Simulation summary

Task: estimate the r²SCAN+D3(BJ)-ATM result for a neutral Hf vacancy (site 3 of 5) in Hf5ZrN4O6 (Cm) (32-atom cell, from the pure elements).
Answer: formation enthalpy 14.1 eV

Q: What does DFT-HSE06 give for neutral antisite tin on the copper sublattice (SnCu) (site 1 of 2) in Ag1 Au1 Cu4 Sn2 (Amm2) (32 atoms per supercell, pure elements as reference) (remark: doubtful: it includes the strain energy of another functional's geometry)?
A: The formation enthalpy is 1.5 eV.

Task: estimate the DFT-HSE06 result for a neutral P-on-In antisite (next to 1 N) in In4NP3 (Pmm2) (32-atom cell, from the pure elements) (remark: doubtful: it includes the strain energy of another functional's geometry).
Answer: formation enthalpy 1.8 eV

Task: estimate the vdW-DF-cx result for a neutral missing oxygen atom (VO) (site 2 of 2) in Ca1 Cr2 O8 Sr1 (I4̄m2) (36 atoms per supercell, pure elements as reference) (remark: doubtful: it includes the strain energy of another functional's geometry).
Answer: formation enthalpy 4.7 eV

Q: What does MACE-MPA-0 (machine-learned potential) give for a neutral Ti vacancy in NaTi2Cl6 (P-31m) (27-atom cell, from the pure elements)?
A: The formation enthalpy is 1.1 eV.

Q: What does BEEF-vdW give for neutral interstitial oxygen (Oᵢ) in ordered InAs₀.₄Sb₀.₆ (Cm) (30 atoms per supercell, pure elements as reference) (remark: doubtful: it includes the strain energy of another functional's geometry)?
A: The formation enthalpy is -0.9 eV.

Task: estimate the TM result for a neutral Te vacancy (next to 1 In, 2 La and 3 Sr) in Sr2LaInTe4 (P2/m) (32-atom cell, from the pure elements) (remark: doubtful: it includes the strain energy of another functional's geometry).
Answer: formation enthalpy 4.0 eV

Q: What does DFT-r2SCAN give for neutral interstitial hydrogen (Hᵢ) in In1 Li1 O8 Rh4 (F4̄3m) (28 atoms per supercell, pure elements as reference)?
A: The formation enthalpy is 1.1 eV.

Q: What does DFT (LDA) give for a neutral missing selenium atom (VSe) (site 1 of 2) in yttrium sesquiselenide (C2/m) (30-atom cell, Y-rich growth conditions) (remark: doubtful: it includes the strain energy of another functional's geometry)?
A: The formation enthalpy is 1.1 eV.

Q: What does DFT-r2SCAN give for a neutral N vacancy (site 2 of 2) in Ca3CrN3 (Cmcm) (28-atom cell, from the pure elements)?
A: The formation enthalpy is 3.6 eV.

Q: What does r²SCAN+D3(BJ) give for a neutral Ta vacancy (next to 5 Ta and 3 W) in Ta3W2Mo (Pm) (36-atom cell, from the pure elements)?
A: The formation enthalpy is 4.0 eV.

Q: What does DFT-r2SCAN give for a neutral missing nitrogen atom (VN) in C1 Mg2 N1 Zr4 (P3̄m1) (32 atoms per supercell, pure elements as reference)?
A: The formation enthalpy is 4.2 eV.